At the PBEsol level, BaSr3Sn4O12 in Pmm2 shows a mean bond length at the Ba site for 5-fold coordination of 2.705 Å.